{"formula": "Cu2Sb-type Fe₂As", "case": "germanium on the arsenic site, 25% Ge doping", "xc": "r²SCAN", "mean density of states in a window of roughly ±0.4 eV centred on E_F [states/eV per atom]": 0.598, "spin polarisation near the Fermi level [%]": -38.31, "net magnetic moment of the simulation cell (spin only) [μ_B]": 21.79, "largest local magnetic moment (spin contribution) [μ_B]": 2.915}
{"formula": "AuCuAl₄", "sg": "I422", "case": "neutral copper-on-gold antisite, calculated in a cell of 24 atoms", "xc": "GGA-PBE", "mean density of states in a window of roughly ±0.4 eV centred on E_F [states/eV per atom]": 0.332}
{"formula": "FeSi-type AlPt", "case": "neutral vacant aluminum site, calculated in a cell of 32 atoms", "xc": "GGA-PBEsol", "remark": "doubtful", "mean density of states in a window of roughly ±0.4 eV centred on E_F [states/eV per atom]": 0.330}
{"formula": "Ta₃SeS₅", "case": "atomically thin sheet", "xc": "revPBE", "mean density of states in a window of roughly ±0.4 eV centred on E_F [states/eV per atom]": 0.423}
{"formula": "Pd4S", "sg": "P-421c", "xc": "AM05", "mean density of states in a window of roughly ±0.4 eV centred on E_F [states/eV per atom]": 0.611}
{"formula": "Mn₃AlC", "sg": "Pm-3m", "xc": "r²SCAN", "remark": "doubtful: the k-mesh, or the interpolation on it, may be too coarse", "mean density of states in a window of roughly ±0.4 eV centred on E_F [states/eV per atom]": 0.520, "spin polarisation near the Fermi level [%]": -35.64}
{"formula": "TiTaSi₄", "sg": "Amm2", "case": "neutral tantalum-on-titanium antisite, calculated in a cell of 30 atoms", "xc": "r2SCAN+D3(BJ)", "mean density of states in a window of roughly ±0.4 eV centred on E_F [states/eV per atom]": 0.384}
{"formula": "SnGe₇", "sg": "Pmm2", "case": "neutral vacant tin site, calculated in a cell of 32 atoms", "xc": "GGA-PBE", "mean density of states in a window of roughly ±0.4 eV centred on E_F [states/eV per atom]": 0.232}
{"formula": "NaCl-type CdTe", "xc": "r²SCAN", "remark": "doubtful", "mean density of states in a window of roughly ±0.4 eV centred on E_F [states/eV per atom]": 0.285}
{"formula": "HfTi2VO8", "sg": "Cmm2", "case": "Cr substituting for Ti (site 2 of 2), 1 in 4", "xc": "r²SCAN", "mean density of states in a window of roughly ±0.4 eV centred on E_F [states/eV per atom]": 0.046, "spin polarisation near the Fermi level [%]": 68.17, "net magnetic moment of the simulation cell (spin only) [μ_B]": 4, "largest local magnetic moment (spin contribution) [μ_B]": 2.354}
{"formula": "NbP", "sg": "P-6m2", "case": "neutral niobium self-interstitial, calculated in a cell of 36 atoms", "xc": "GGA-PBEsol", "mean density of states in a window of roughly ±0.4 eV centred on E_F [states/eV per atom]": 0.358}
{"formula": "TiNbAlC", "sg": "P-6m2", "case": "nitrogen on the carbon site, 25% N doping", "xc": "GGA-PBE", "mean density of states in a window of roughly ±0.4 eV centred on E_F [states/eV per atom]": 0.385}
{"formula": "WCu", "sg": "P4/mmm", "case": "biaxially strained by -3% in the (001) plane", "xc": "DFT-LDA", "mean density of states in a window of roughly ±0.4 eV centred on E_F [states/eV per atom]": 0.583}
{"formula": "W₃Ta₂MoB₂P₂", "sg": "Pm", "xc": "GGA-PBEsol", "mean density of states in a window of roughly ±0.4 eV centred on E_F [states/eV per atom]": 0.472, "ΔH_mix relative to W₃Mo₃B₂P₂ (Amm2) and W₃Ta₃B₂P₂ (Amm2) [meV per atom]": -6.150}
{"formula": "WMoSi4", "sg": "P21/m", "xc": "revPBE", "mean density of states in a window of roughly ±0.4 eV centred on E_F [states/eV per atom]": 0.120}
{"formula": "HfTiSi₂", "sg": "P2₁/m", "case": "aluminum on the silicon site (next to 4 Hf, 2 Si and 3 Ti), 25% Al doping", "xc": "DFT-LDA", "mean density of states in a window of roughly ±0.4 eV centred on E_F [states/eV per atom]": 0.456}
{"formula": "NbTi3O8", "sg": "Pmm2", "case": "Bi substituting for Ti (site 1 of 3), 1 in 6", "xc": "GGA-PBEsol", "mean density of states in a window of roughly ±0.4 eV centred on E_F [states/eV per atom]": 0.334}
{"formula": "TiAl₂", "sg": "P2₁/m", "xc": "r²SCAN", "mean density of states in a window of roughly ±0.4 eV centred on E_F [states/eV per atom]": 0.637}
{"formula": "Sn₂Pb₂SiGe₅", "sg": "C2", "xc": "r²SCAN", "mean density of states in a window of roughly ±0.4 eV centred on E_F [states/eV per atom]": 0.059}
{"formula": "In4Se3S", "sg": "Pm-3m", "xc": "BLYP", "mean density of states in a window of roughly ±0.4 eV centred on E_F [states/eV per atom]": 0.512}
{"formula": "hexagonal NbB₂", "case": "zirconium on the niobium site, 1 in every 8 substituted", "xc": "vdW-DF-C09", "mean density of states in a window of roughly ±0.4 eV centred on E_F [states/eV per atom]": 0.326}
{"formula": "Sn", "sg": "Cmce", "xc": "GGA-PBEsol", "mean density of states in a window of roughly ±0.4 eV centred on E_F [states/eV per atom]": 0.563}
{"formula": "WMo₂ReSe₈", "sg": "Imm2", "xc": "GFN1-xTB (tight binding)", "remark": "doubtful: it relaxed to a cell whose proportions differ from the given one's by over 8%", "mean density of states in a window of roughly ±0.4 eV centred on E_F [states/eV per atom]": 0.243, "isotropic shear modulus μ (Hill approximation) [GPa]": 22.64, "E_VRH [GPa]": 57.73, "VRH Poisson's ratio": 0.275}
{"formula": "B20 NiSi", "xc": "GGA-PBEsol", "mean density of states in a window of roughly ±0.4 eV centred on E_F [states/eV per atom]": 0.352}